First-principles data

DFT (PBEsol) predicts that the (101) face of In4Pt (P4/nbm) (4.3 Å film) has a mean distance to the nearest neighbour of 2.684 Å, a distance between the film's outermost nuclei of 3.988 Å and a shortest distance between two atoms of 2.645 Å.